{"formula": "NbSi", "sg": "Pnma", "xc": "MACE-MPA-0 (machine-learned potential)", "ΔE (vs. Cmcm phase) [meV/atom]": 19.36}
{"formula": "magnesium selenate", "sg": "Pmn2_1", "xc": "HSE06 hybrid DFT", "remark": "doubtful: it includes the strain energy of another functional's geometry", "ΔE (vs. Cmcm phase) [meV/atom]": 41.65}
{"formula": "magnesium molybdate", "sg": "C2/c", "xc": "r²SCAN+rVV10", "ΔE (vs. Cmcm phase) [meV/atom]": 21.81}
{"formula": "ZrSi", "sg": "Fm-3m", "xc": "HSE06 hybrid DFT", "remark": "doubtful: it includes the strain energy of another functional's geometry", "ΔE (vs. Cmcm phase) [meV/atom]": 253.8}
{"formula": "zirconium disilicide", "sg": "I4/mmm", "xc": "LDA (VWN)", "remark": "doubtful: it includes the strain energy of another functional's geometry", "ΔE (vs. Cmcm phase) [meV/atom]": 281.3}
{"formula": "indium vanadate", "sg": "Pnc2", "xc": "GGA-PBEsol", "ΔE (vs. Cmcm phase) [meV/atom]": 54.96}